Task: estimate the HSE06+D3(BJ) result for α-beryllium diiodide in No. 72.
Answer: computed lowest direct bandgap 5.066 eV

Task: estimate the HISS result for Ag3AsSe4 in No. 215 ((111)-plane biaxial strain: -0.8%) (remark: doubtful).
Answer: computed lowest direct bandgap 1.159 eV

Task: estimate the r2SCAN+D3(BJ) result for K2HfTeO6 in Fm-3m.
Answer: computed lowest direct bandgap 3.362 eV

Task: estimate the r2SCAN result for LuTaN2O in No. 46.
Answer: computed lowest direct bandgap 1.821 eV